DFT results

Hf<sub>3</sub>ZrCN<sub>2</sub> [R3m], uniaxial strain ∥ [11-20]: +4.5% by PBEsol -> volume 14 Å³/atom
Rh<sub>4</sub>Fe [R-3m], at a pressure of 4 GPa by r2SCAN (remark: doubtful) -> volume 13 Å³/atom